{"formula": "Ag2HgSnTe4", "sg": "P-42m", "xc": "r²SCAN+rVV10", "remark": "metallic, and in good metals electrons carry most of the heat", "Debye velocity vD [km/s]": 1.50, "maximum sound velocity over all directions [km/s]": 3.19, "minimum acoustic velocity v_min over all propagation directions [km/s]": 1.02, "acoustic impedance Z (polycrystal) [MRayl]": 19.7, "minimum lattice thermal conductivity at 300 K (Cahill model) [W m⁻¹ K⁻¹]": 0.30}